Computed values

At the r2SCAN level, BaSb2O6 (P-31m) shows a density ρ of 5.54 g/cm³ and a formation energy ΔE$_{cp}$ relative to the most competing phases of -156 meV per atom.
According to r2SCAN+U, LuCoF$_6$ (P$\bar{1}$) has a bulk modulus B$_0$ of 15 GPa.
According to r2SCAN, BaBe(BF$_4$)F$_3$ (P2$_1$) has an electronic contribution to the dielectric constant from r2SCAN of 2.02.
According to r2SCAN+rVV10, GdCo(NH$_2$)$_6$ (R$\bar{3}$) (remark: the magnetic order is undecided) has a maximum local magnetic moment of 6.91 μ_B, a saturation magnetic polarisation J$_s$ of 0.55 T and a lowest energy among non-FM spin configurations, referenced to FM of 0.0 meV per magnetic atom.
According to r2SCAN+rVV10, Ba$_4$NI$_4$F (Pban) has a heat of formation of -2.17 eV per atom.
According to r2SCAN, Ra$_2$SbSe (C2/m) has a heat of formation of -1.61 eV per atom.
At the PBE level, ZrAl$_2$Si (I4/mmm) shows a net magnetization of 0.00 μB/atom.
At the PBE level, Fe2MnSi (Fm-3m) shows a heat of formation of -0.33 eV per atom.
At the HSEsol level, Fr$_2$HfCl$_6$ (P$\bar{3}$m1) shows a computed band gap of 5.52 eV.
According to r2SCAN+rVV10, KAuI$_2$ (P2$_1$/c) has a heat of formation of -0.82 eV per atom.
According to r2SCAN, LaAlGe (P4$_2$mc) has a ħω_p (minimum over directions) of 1.68 eV, a maximum plasma frequency over all directions of 1.92 eV, a square root of the Fermi-surface average of v_F² of 4.56 10⁵ m/s, a resistivity–MFP product of 69.3 10⁻¹⁶ Ω m², a resistivity–mean free path product along the most favorable axis of 64.2 10⁻¹⁶ Ω m² and a (ρλ)_max (worst axis) of 82.5 10⁻¹⁶ Ω m².
At the r2SCAN level, BiRuTcO$_6$ (P$\bar{3}$1c) shows a net magnetization of 0.00 μB/atom.